Calculated properties

Al<sub>3</sub>PtTi<sub>2</sub> (space group P6<sub>3</sub>/mmc), under biaxial strain of +3% in the (0001) plane
functional: PBEsol+DMFT
calculated E<sub>gap</sub>: 0.00 eV

MnTe (space group F-43m), +0.75% biaxial strain in the (111) plane
functional: DFT-HSE06
remark: doubtful
calculated E<sub>gap</sub>: 1.23 eV
experimental value: MnTe (zincblende, F-43m): band gap 3.2 eV (film, metastable, MBE-grown)

Tl<sub>3</sub>AuTi<sub>4</sub> (space group P4/mmm)
functional: r2SCAN+SOC
calculated E<sub>gap</sub>: 0.00 eV

Nb<sub>3</sub>Ta<sub>10</sub> (space group P-1), at a pressure of 12 GPa
functional: DFT (LDA)
calculated E<sub>gap</sub>: 0.00 eV

Co<sub>2</sub>Nb (space group P6<sub>3</sub>/mmc), -1.5% [0001] uniaxial strain
functional: HISS
calculated E<sub>gap</sub>: 0.00 eV
experimental value: unstrained Co2Nb (MgCu2 type, Fd-3m): band gap 0 eV (a metal, no gap)

InFe<sub>6</sub>Sb (space group P4/mmm)
functional: HSE12
calculated E<sub>gap</sub>: 0.00 eV

BiSnY<sub>4</sub>S<sub>2</sub> (space group P2/m)
functional: HSE03
calculated E<sub>gap</sub>: 0.00 eV

Li2O (space group Pnma), +3% biaxial strain in the (100) plane
functional: MN15
calculated E<sub>gap</sub>: 8.62 eV
experimental value: unstrained Li2O (Fm-3m): band gap 8.0 eV (single crystal)

W2Mo2Ni (space group P1), +0.75% biaxial strain in the (001) plane
functional: DFT-r2SCAN
calculated E<sub>gap</sub>: 0.00 eV

TlAgRb<sub>2</sub>F<sub>6</sub> (space group C2/m), +2% [100] uniaxial strain
functional: DFT-PBEsol
calculated E<sub>gap</sub>: 0.40 eV

Ti6TaAl5 (space group Cmmm)
functional: DFT-HSE06
calculated E<sub>gap</sub>: 0.00 eV

C<sub>2</sub>H<sub>8</sub>CdI<sub>2</sub>N<sub>4</sub>Te<sub>2</sub> (space group P2<sub>1</sub>/c)
functional: HSE06+D3
calculated E<sub>gap</sub>: 3.29 eV